Within HSE06+D3(BJ), niobium disulfide (NbS2) (space group R-3m, No. 166) (under uniaxial strain of -1% in the [11-20] direction) is found to have an average DOS within approximately ±0.2 eV of the Fermi level of 0.452 states/eV per atom, an average Fermi velocity of 5.653 10⁵ m/s, a strain energy E_s of 1.086 meV/atom and a uniaxial normal stress (compression negative) of -1.870 GPa. Within TPSS, zirconium diselenide (ZrSe2) (space group R-3m, No. 166) (constrained to the TiSe2 lattice) is found to have an average DOS within approximately ±0.2 eV of the Fermi level of 0.198 states/eV per atom and an average Fermi velocity of 5.293 10⁵ m/s. Within mBEEF, Co6PtIrSi4 (space group Pm, No. 6) (biaxially strained by +1% in the (001) plane) is found to have an average DOS within approximately ±0.4 eV of the Fermi level of 0.526 states/eV per atom, a spin polarization P close to the Fermi level of -15.50 % and a highest spin moment of any atom of 1.240 μ_B. Within HSE, ordered Cd0.25Mg0.75S (space group I-42m, No. 121) is found to have a calculated E_g of 3.83 eV. Within rev-vdW-DF2, Ga4In4Se7Te (space group P3m1, No. 156) is found to have an E_form of -0.47 eV/atom. Within EV93, HfWS2Te2 (space group P-3m1, No. 164) (biaxially strained by -1% in the (0001) plane) is found to have an average DOS within approximately ±0.4 eV of the Fermi level of 0.438 states/eV per atom. Al5InP2As4 (space group P3m1, No. 156) (biaxially strained by -0.5% in the (0001) plane) was studied in r²SCAN, where its V/N equals 22.7 Å^3/atom. Within PET-MAD-S 1.6 (machine-learned potential), MgHf3C (space group Pm-3m) is found to have a VRH shear modulus G of 84.88 GPa, an isotropic Young's modulus in the Voigt–Reuss–Hill (VRH) scheme of 206.5 GPa, an elastic stiffness constant C11 of 247.9 GPa, an elastic stiffness constant C12 of 58.05 GPa, an elastic stiffness constant C44 of 78.77 GPa and a ν (Hill average) of 0.216. Within r2SCAN+D3(BJ), C4H4Cl2HgN2 (space group C2/c, No. 15) is found to have a directionally averaged hole effective mass (harmonic mean) of 1.621 m_0, a VRH shear modulus G of 5.10 GPa, an isotropic Young's modulus in the Voigt–Reuss–Hill (VRH) scheme of 13.92 GPa, a ν (Hill average) of 0.363 and a polycrystalline longitudinal sound velocity of 2.621 km/s. Within r²SCAN, HgMg3TeSe3 (space group Ima2, No. 46) is found to have an E_form of -1.06 eV/atom. Within GGA-PBEsol, TiVCr2N4 (space group Pmmm) (at 4 GPa) (remark: doubtful) is found to have a V/N of 8.6 Å^3/atom. Within HSE06+D3, C14H8S2 (space group P21/c, No. 14) (under an applied pressure of 8 GPa) is found to have an a of 15.90 angstrom, a cell length b of 6.779 angstrom, a c lattice constant of 7.514 angstrom, a mass density of 1.977 g/cm^3, a mean nearest-neighbour (NN) spacing of 1.208 angstrom and a distance from sulfur to the closest atom in its first coordination shell of 1.697 angstrom. SrCaP2Te3Se3 (space group P1, No. 1) was studied in rev-vdW-DF2 (remark: doubtful), where its directionally averaged hole effective mass (harmonic mean) equals 0.924 m_0. Within GGA-PBEsol, Pb2ZnMg3S4Se2 (space group P1, No. 1) (biaxially strained by -1.5% in the (001) plane) is found to have a V/N of 25.7 Å^3/atom. W2MoTa3C3 (space group P3m1, No. 156) was studied in HSE, where its calculated E_g equals 0.00 eV. Within MACE-MPA-0 (machine-learned potential), RbSeO2F (space group P21/m) (+0.8% biaxial strain in the (001) plane) is found to have a V/N of 23.0 Å^3/atom. Within HSE06+D3(BJ), C4H4TlI3N2 (space group P-1, No. 2) (under uniaxial strain of +0.75% in the [010] direction) is found to have a calculated lowest direct band-gap energy E_dir of 2.970 eV and a directionally averaged hole effective mass (harmonic mean) of 2.413 m_0. In4ZnP4Se (space group R3m, No. 160) (biaxially strained by +0.8% in the (0001) plane) was studied in LDA, where its directionally averaged hole effective mass (harmonic mean) equals 0.123 m_0. Within GGA-PBEsol, Al5PtFe4 (space group P4/mmm, No. 123) is found to have an E_form of -0.50 eV/atom. Within r²SCAN, thallium(I) arsenate (Tl3AsO4) (space group P-43n, No. 218) is found to have a mass density of 7.791 g/cm^3, a mean nearest-neighbour (NN) spacing of 2.091 angstrom, an a of 6.844 angstrom and an average distance from the Tl site to its 4 nearest neighbors of 2.725 angstrom. TiMo2Te6 (space group C2/m, No. 12) was studied in TM (remark: doubtful: it includes the strain energy of another functional's geometry), where its E_form equals -0.42 eV/atom. PtHf3 (space group Pm-3n, No. 223) was studied in LAK, where its E_form equals -0.52 eV/atom. LaYSbP (space group R3m) was studied in r²SCAN, where its E_form equals -1.62 eV/atom. Within r2SCAN+rVV10, ZnNi2Br6 (space group P-31m) (remark: doubtful) is found to have an electron effective mass m* of 1.71 m_0.